Calculated properties

Within PBEsol on HSE06 geometries, Rh_Al in corundum (Al2O3) (charge +1, spin 1/2, about C1 symmetry, nucleus: Al with 6 O at 1.82 to 2.05 Å, 2.7 Å from the atom with the most spin) (remark: the isotropic part lacks core polarization) is found to have an a_iso(²⁷Al) of 9.45 MHz and a ²⁷Al anisotropic hyperfine constant b (A∥ = a + 2b) of 1.48 MHz.

Sc on Al's site next to a vacancy of N in wurtzite AlN (P63mc) (charge +2, spin 1/2, about Cs symmetry, nucleus: Al with 4 N at 1.86 to 1.91 Å, 6.17 Å from the atom with the most spin, mean of 2 alike) was studied in PBEsol on HSE06 geometries (remark: the isotropic part lacks core polarization), where its a_iso(²⁷Al) equals 6.61 MHz and its ²⁷Al anisotropic hyperfine constant b (A∥ = a + 2b) equals 0.59 MHz.

Within PBEsol on HSE06 geometries, Al on Y's site next to interstitial O in cubic Y2O3 (Ia-3) (charge +1, spin 1/2, on the Y site with 6 O at a mean 2.28 Å, about C1 symmetry, nucleus: Al with 5 O at 1.82 to 2.09 Å, part of the defect, 3.03 Å from the atom with the most spin) (remark: this charge is never the stable one; the isotropic part lacks core polarization) is found to have an a_iso(²⁷Al) of -6.15 MHz and a ²⁷Al anisotropic hyperfine constant b (A∥ = a + 2b) of 0.33 MHz.

A nearest-neighbor Si_Ge–Al_Ge pair in quartz-type GeO2 (charge 0, spin 1/2, about C1 symmetry, nucleus: Al with 4 O at 1.70 to 1.87 Å, part of the defect, 1.87 Å from the atom with the most spin) was studied in DFT-HSE06 (remark: HSE06, which gave the structure, may spread the hole too far; the isotropic part lacks core polarization), where its a_iso(²⁷Al) equals -23.6 MHz and its ²⁷Al anisotropic hyperfine constant b (A∥ = a + 2b) equals 0.92 MHz.

Al on Ga's site next to Fe on Ga's site in β-Ga2O3 (C2/m) (charge 0, spin 5/2, on the Ga site with 6 O at a mean 2.00 Å and the Ga site with 6 O at a mean 2.00 Å, about C1 symmetry, nucleus: Al with 6 O at 1.89 to 2.00 Å, part of the defect, 3.03 Å from the atom with the most spin) was studied in PBEsol on HSE06 geometries (remark: the isotropic part lacks core polarization), where its a_iso(²⁷Al) equals 1.90 MHz and its ²⁷Al anisotropic hyperfine constant b (A∥ = a + 2b) equals 0.73 MHz.

A nearest-neighbor N_O–Al_Hf pair in ordered Hf0.5Zr0.5O2 (Pc) (polar orthorhombic phase, Hf and Zr in alternate (001) planes, charge -1, spin 1/2, on the O site with 2 Hf and 1 Zr at a mean 2.11 Å, about C1 symmetry, nucleus: Al with 5 O at 1.91 to 2.06 Å and 1 N at 1.97 Å, part of the defect, 1.97 Å from the atom with the most spin) was studied in PBEsol on HSE06 geometries (remark: this charge is never the stable one; the isotropic part lacks core polarization), where its a_iso(²⁷Al) equals -34.7 MHz and its ²⁷Al anisotropic hyperfine constant b (A∥ = a + 2b) equals 0.91 MHz.

A nearest-neighbor F_O–Al_Sn pair in tetragonal rutile SnO2 (charge +1, spin 1/2, about Cs symmetry, nucleus: Al with 5 O at 1.85 to 2.04 Å, part of the defect, 2.04 Å from the atom with the most spin) was studied in PBEsol on HSE06 geometries (remark: the isotropic part lacks core polarization), where its a_iso(²⁷Al) equals -14.6 MHz and its ²⁷Al anisotropic hyperfine constant b (A∥ = a + 2b) equals 0.45 MHz.